Computed values

## Ba2AgGa4Ge3 (P-4m2), neutral Ga vacancy (site 1 of 3), 30-atom cell, from the pure elements
MACE-MPA-0 (machine-learned potential) results
formation energy: 0.12 eV

## ScSbO₄ (#15), Va_Sc⁰, 24-atom cell
r²SCAN results
average outward relaxation of the first-neighbor shell around the defect: 0.141 angstrom
maximum host-atom displacement: 0.248 angstrom

## MnCoPtGa (#216), (110)-oriented surface, 8.4 Å film
HSEsol results
work function: 4.78 eV

## Hf₉Se₂S₁₆ (#12), close pair
r2SCAN+D3(BJ) results
pairwise interaction energy ΔE_int (positive = repulsive): 0.013 eV

## SrCu₂SiS₄ (#121)
LDA results
computed maximum bandgap in the neighbourhood of the Fermi energy: 1.248 eV
computed E_LUMO − E_HOMO: 1.248 eV
observed: SrCu2SiS4 (trigonal): band gap = 3.4 eV

## LaY₅Bi₆ (#12), (010)-oriented surface, 13.4 Å film
HSE06 results
remark: doubtful: it includes the strain energy of another functional's geometry
surface energy per unit area: 1.03 J m⁻²

## PbCuF₄ (#12), (010)-oriented surface, 8.6 Å film
HSE06 results
largest atomic spin magnetic moment: 0.806 Bohr magnetons

## YMo₂Si₂C (#123), Yᵢ⁰, 48-atom cell, from the pure elements
r²SCAN results
formation energy: 4.68 eV

## HfZrSbAs (#164)
rev-vdW-DF2 results
remark: doubtful: it includes the strain energy of another functional's geometry
enthalpy of formation: -0.90 eV/atom

## MgZn₂F₆ (#162), (101̄0)-oriented surface, 4.4 Å film
PBEsol results
computed E_gap: 4.34 eV

## TaW3N4 (Pmm2), Sb substituting for W (site 2 of 3), 1 in 12
r2SCAN+D3(BJ)+SOC results
remark: doubtful: it includes the strain energy of another functional's geometry
substitutional energy: 3.40 eV

## Mg4NiAu2 (R-3m), neutral Au-on-Ni antisite, 28-atom cell, from the pure elements
PBEsol results
formation energy: -0.92 eV

## chromium metal (#229), Lu_Cr, 1 in 32
r²SCAN results
substitutional energy: 2.83 eV

## Ba₂Ag₄SnGe₃ (#115), Va_Ba⁰, 30-atom cell
PBEsol results
electronic density of states near the Fermi level (within about 0.4 eV): 0.503 states/eV per atom

## Ga8NP7 (R3), neutral P-on-Ga antisite (site 1 of 4), 32-atom cell
HISS results
computed maximum bandgap in the neighbourhood of the Fermi energy: 1.087 eV
computed E_LUMO − E_HOMO: 1.087 eV

## Ba₃Au₄ (#148), Pt_Au (site 1 of 3), 1 in 16
PET-MAD-S 1.6 (machine-learned potential) results
substitutional energy: -0.24 eV

## Sc₉In₃O₂ (#164), N_O, 1 in 4
SevenNet-0 (machine-learned potential) results
substitutional energy: 2.01 eV

## BaTeSe₂ (#99)
PBEsol+D3(BJ) results
enthalpy of formation: -1.09 eV/atom

## MgAgCu₂ (#119), (100)-oriented surface, 3.8 Å film
r2SCAN+D4 results
surface energy per unit area: 1.27 J m⁻²

## Co₂AlSi₂ (#164), Ge_Al, 1 in 9
HSE12 results
electronic density of states near the Fermi level (within about 0.4 eV): 0.202 states/eV per atom

## BeHgZn₂S₄ (#160), (112̄0)-oriented surface, 5.6 Å film
HSE06 results
computed direct gap Eg,dir: 3.103 eV

## Pt₂Ni (#139), (001)-oriented surface, 16.5 Å film
PBEsol results
mean nearest-neighbour (NN) spacing: 2.577 angstrom
geometric slab thickness excluding atomic radii: 14.43 angstrom
shortest interatomic contact: 2.558 angstrom

## Ca₃RhIn₃Ge₂ (#189), (101̄0)-oriented surface, 12.7 Å film
HSE06 results
computed E_gap: 0.00 eV

## Zr2WCrMo2 (C2/m)
r²SCAN results
volume: 17.5 Å^3/atom